Computed values

[HSE06 on r2SCAN geometries] melt-quenched amorphous InGaZnO4 (quench rate 270 K/ps), O atom (bonded to 1 In and 2 Ga; 3.05 Å from the defect) at an O vacancy holding one H (charge -1; as H on metal; the missing O was bonded to 1 In, 1 Ga and 2 Zn; nearest metals Zn at 1.8 Å, In at 2.0 Å, Ga at 2.2 Å, Zn at 2.3 Å and In at 3.4 Å) (remark: such values missed their lab check; a learned potential made the glass; it may ionize in a larger cell; metals trap two of the electrons, and in HSE06 such forms are almost never as stable as charge +1; includes a lasting rearrangement of the glass): quadrupole coupling C_Q of ¹⁷O = 4.97 MHz